DFT results

parallel bilayer of H-WTe2 on SnS2 with its upper layer shifted 5/6 of the cell's long diagonal from AbC CaC stacking, sites lettered from the bottom, anions in capitals, strained to a common lattice, AbC AbA is at 1/3
functional: r2SCAN+rVV10
remark: not checked against measurements; rough, as the gap is nearly or fully closed
energy relative to AbC AbA stacking: 42.66 meV per unit cell
interlayer spacing between the facing atomic planes: 3.698 Å
electrostatic potential step (vacuum above minus below): 183.3 mV